Computed values

We ran PBEsol on TlMgBiI6 (space group P312, trigonal) and found that its effective mass of electrons is 0.56 m₀.
We ran r2SCAN+D3(BJ) on ZrS3 (space group Cmcm) (at 1.5 GPa) and found that its effective mass of electrons is 0.77 m₀.
We ran r2SCAN+rVV10 on Pb6H18F2N2Pd (space group C2/m) and found that its effective mass of electrons is 0.51 m₀.
We ran GFN1-xTB (tight binding) on GeSi13 (space group Cm, monoclinic) (remark: doubtful) and found that its effective mass of electrons is 0.35 m₀.
When PbSnS2 (space group Amm2, orthorhombic) (biaxially strained by -1% in the (001) plane) is calculated with MS0, the effective mass of electrons is 0.21 m₀.
We ran PBEsol on SrCu2O2 (space group I41/amd) (+2.25% uniaxial strain along [110], other dimensions held) and found that its effective mass of electrons is 0.34 m₀.
When LiSr2AuO4 (space group P4/mmm) (-2% biaxial strain in the (001) plane) is calculated with HSE06, the effective mass of electrons is 0.35 m₀.
We ran HSE06+D3(BJ) on C7H8P4Te (space group P21, monoclinic) and found that its effective mass of electrons is 4.50 m₀.
We ran optPBE-vdW on C2N2S3 (space group Pnma, orthorhombic) (at a pressure of 4 GPa) and found that its effective mass of electrons is 0.72 m₀.
We ran vdW-DF-C09 on Ga2S2ClI (space group Pmm2, orthorhombic) and found that its effective mass of electrons is 0.80 m₀.
We ran r2SCAN on Cs2MgZnP2 (space group P-4m2) and found that its effective mass of electrons is 0.28 m₀.
We ran r2SCAN on NaCl (space group R3m, rhombohedral) (biaxially strained by +3% in the (11-20) plane) and found that its effective mass of electrons is 0.49 m₀.